DFT results

rev-vdW-DF2 predicts that CH3C(CH)C(CH2)(CH3)O adsorbed on Ru(0001) (remark: this method missed its lab check) has a formation energy (against CH4(g), H2O(g) and H2(g)) of 4.25 eV. r2SCAN gives interstitial O2 in amorphous Ga-Zn-O (Ga:Zn = 1:5) (void-edge site that at charge 0 holds triplet O2 bound end-on to Zn, O–Zn = 2.40 Å, distal O not bonded to a metal, Fermi energy at the conduction band bottom, O2 gas as reference) (remark: a learned potential made the glass; not checked against measurements, and a related check on crystals missed; without dispersion; one site in one model) a formation energy (charge 0) of 0.38 eV, a formation energy (charge -1) of -0.40 eV and a formation energy (charge -2) of -0.86 eV.